Computed values

r2SCAN+rVV10 with HSE06 band edges predicts that WSe2 (0001) on K2SO4 (100) has an E_v(WSe2) - E_v(K2SO4) of 1.40 eV and an E_c(WSe2) - E_c(K2SO4) of -4.77 eV. r2SCAN+rVV10 predicts that the Cu2CdSnTe4 (101)/ZnO (11-20) interface has an ideal work of separation (W_sep) of 0.691 J m-2, a smallest cross-interface atomic separation of 2.10 Å and an interface dipole potential of -0.501 eV.